- monoclinic La4RhIn in C2/c, substitutional Hg impurity at the In site (HgIn), site fraction 1/4: mBEEF electronic density of states near the Fermi level (within about 0.4 eV) 0.979 states/eV per atom
- MgY2Pt3Ge4 in P-4m2: MS-B86bl electronic density of states near the Fermi level (within about 0.4 eV) 0.333 states/eV per atom
- hexagonal Mg14CuBi in P-6m2: HSE06 electronic density of states near the Fermi level (within about 0.4 eV) 0.339 states/eV per atom
- tetragonal TiVMo6 in P4/mmm: rev-vdW-DF2 electronic density of states near the Fermi level (within about 0.4 eV) 0.652 states/eV per atom
- 1T-tantalum(IV) sulfide, substitutional O impurity at the S site (OS), x_O = 5.56%: HSE06+D3(BJ) (remark: doubtful: the cells may differ in a second way, such as a distortion that only some of them made, so their differences needn't come from the stated change) electronic density of states near the Fermi level (within about 0.4 eV) 0.281 states/eV per atom
- TiMoCoAl in F-43m, Nb substituting for Ti, 25% Nb: r²SCAN electronic density of states near the Fermi level (within about 0.4 eV) 0.682 states/eV per atom, spin polarization near the Fermi level -6.36 %, total magnetization of the cell 14.52 Bohr magnetons, highest spin magnetic moment among all atomic sites 1.876 Bohr magnetons
- hexagonal Sc2CoAl3 in P63/mmc, substitutional Ni impurity at the Co site (NiCo), x_Ni = 16.7%: PBEsol electronic density of states near the Fermi level (within about 0.4 eV) 0.770 states/eV per atom
- tetragonal SrLaAs2O8 in I-4, substitutional Pb impurity at the As site (PbAs) (site 1 of 2), site fraction 1/4: PBEsol electronic density of states near the Fermi level (within about 0.4 eV) 0.846 states/eV per atom
- tetragonal TaCo3 in I4/mmm, substitutional Ir impurity at the Co site (IrCo) (site 3 of 3), site fraction 1/24: HSE06 electronic density of states near the Fermi level (within about 0.4 eV) 0.452 states/eV per atom
- tetragonal Sc5RhAg4 in P4/mmm, substitutional Ta impurity at the Sc site (TaSc) (next to 8 Ag), site fraction 1/20: r2SCAN+D3(BJ) electronic density of states near the Fermi level (within about 0.4 eV) 0.791 states/eV per atom
- monoclinic Rh8Pt3 in C2/m, neutral vacant Rh site (VRh) (site 1 of 4), supercell of 33 atoms: PBEsol electronic density of states near the Fermi level (within about 0.4 eV) 1.446 states/eV per atom
- tetragonal Ca4InSb in P4/mmm: PBEsol electronic density of states near the Fermi level (within about 0.4 eV) 0.454 states/eV per atom
- MoPt3 in P4/mmm, neutral Pt-on-Mo antisite, 36-atom cell: LDA electronic density of states near the Fermi level (within about 0.4 eV) 0.852 states/eV per atom
- La2PdAs2 in P63/mmc: PBEsol electronic density of states near the Fermi level (within about 0.4 eV) 0.265 states/eV per atom
- trigonal TaWMo2N4 in P-3m1, neutral H interstitial (H_i), supercell of 32 atoms: HSE06 electronic density of states near the Fermi level (within about 0.4 eV) 0.288 states/eV per atom
- PdSn5 in Fmmm, Au substituting for Pd, 1 in 4: r2SCAN+rVV10 electronic density of states near the Fermi level (within about 0.4 eV) 0.422 states/eV per atom
- monoclinic HfZr2TaSe8 in P2/m: rev-vdW-DF2 electronic density of states near the Fermi level (within about 0.4 eV) 0.307 states/eV per atom
- Ti2MnTe6, neutral Mn antisite on the Te site (MnTe) (next to 2 Mn and 1 Ti) in a sheet, supercell of 27 atoms: PBEsol electronic density of states near the Fermi level (within about 0.4 eV) 0.619 states/eV per atom, spin polarization near the Fermi level -21.77 %, total magnetization of the cell 10.72 Bohr magnetons, highest spin magnetic moment among all atomic sites 3.475 Bohr magnetons
- A15 V3Sn in Pm-3n, substitutional Mo impurity at the vanadium site (Mo_V), x_Mo = 16.7%: r²SCAN electronic density of states near the Fermi level (within about 0.4 eV) 1.073 states/eV per atom
- orthorhombic V2TiMoO8 in Cmm2, substitutional N impurity at the O site (N_O) (site 3 of 4), site fraction 1/16: HSE06 electronic density of states near the Fermi level (within about 0.4 eV) 0.078 states/eV per atom, spin polarization near the Fermi level 88.80 %, total magnetization of the cell 7 Bohr magnetons, highest spin magnetic moment among all atomic sites 1.491 Bohr magnetons
- ZrTi2Pt9 in P4/mmm, neutral Pt-on-Ti antisite, 24-atom cell: HSE06 (remark: doubtful: the average over energy may be far from the value at the Fermi level itself, and can even change the other way) electronic density of states near the Fermi level (within about 0.4 eV) 0.371 states/eV per atom
- trigonal Zr3CoAl3Sn2 in P31m, neutral vacant Al site (VAl), supercell of 27 atoms: HSE06 electronic density of states near the Fermi level (within about 0.4 eV) 0.388 states/eV per atom, spin polarization near the Fermi level 12.25 %, total magnetization of the cell 4.497 Bohr magnetons, highest spin magnetic moment among all atomic sites 1.532 Bohr magnetons
- Y3Ge5 in P-62c, Lu substituting for Y, 1 in 12: r²SCAN electronic density of states near the Fermi level (within about 0.4 eV) 0.283 states/eV per atom
- Ti2Nb4N3 in Cm, Sb substituting for Nb (site 3 of 3), 1 in 12: HSE06 electronic density of states near the Fermi level (within about 0.4 eV) 0.324 states/eV per atom
- Sr3Pt4Zn4 in I-42m, neutral Pt vacancy, 33-atom cell: PBEsol electronic density of states near the Fermi level (within about 0.4 eV) 0.359 states/eV per atom
- orthorhombic SnGe11 in Pmm2, neutral Li interstitial (Li_i), supercell of 24 atoms: optB88-vdW electronic density of states near the Fermi level (within about 0.4 eV) 0.201 states/eV per atom
- trigonal V2W5C2N5 in P3m1, substitutional Mo impurity at the W site (Mo_W) (site 4 of 5), x_Mo = 6.67%: r²SCAN electronic density of states near the Fermi level (within about 0.4 eV) 0.320 states/eV per atom
- monoclinic WAl3 in C2/m, neutral H interstitial (H_i), supercell of 32 atoms: PBEsol electronic density of states near the Fermi level (within about 0.4 eV) 0.201 states/eV per atom
- tetragonal BaRu2BP in I4mm: HSE06 electronic density of states near the Fermi level (within about 0.4 eV) 0.196 states/eV per atom
- FeCo4Ga3 in P4/mmm, neutral Ga vacancy (8-fold site), 32-atom cell: r²SCAN electronic density of states near the Fermi level (within about 0.4 eV) 0.427 states/eV per atom, spin polarization near the Fermi level 19.40 %, highest spin magnetic moment among all atomic sites 3.074 Bohr magnetons
- cubic Pt7Cu in Fm-3m, substitutional Zr impurity at the Cu site (ZrCu), site fraction 1/4: vdW-DF3-opt2 (remark: doubtful) electronic density of states near the Fermi level (within about 0.4 eV) 1.091 states/eV per atom
- orthorhombic LaHfCo10 in Pmmm, neutral native La interstitial (La_i), supercell of 24 atoms: r²SCAN electronic density of states near the Fermi level (within about 0.4 eV) 0.904 states/eV per atom, spin polarization near the Fermi level -53.03 %, total magnetization of the cell 28.54 Bohr magnetons, highest spin magnetic moment among all atomic sites 1.876 Bohr magnetons